First-principles data

With DFT-r2SCAN, we obtain for rhombohedral ZnGaF₃ (space group R-3c) an average volume per atom of 13 Å³/atom.
Calculations on Na5Cd2InZr2O10 (space group C2) with DFT-HSE06 yield an average volume per atom of 13 Å³/atom.
With r²SCAN+rVV10, we obtain for tetragonal Be(NO₃)₂ (space group I-42d) a magnetization M of 0.0 μ_B/atom.
With r²SCAN+rVV10, we obtain for InGe2Sb (space group I-42d) a theoretical band-gap energy of 0.0 eV.